First-principles data

- B2 ZnY: DFT-r2SCAN density of states within about 0.2 eV of the Fermi level 0.919 states/eV per atom, mean Fermi velocity 3.780 10⁵ m/s
- CoGe (F-43m, no. 216): DFT (LDA) density of states within about 0.2 eV of the Fermi level 0.589 states/eV per atom, energy relative to the C2/m structure 797.0 meV/atom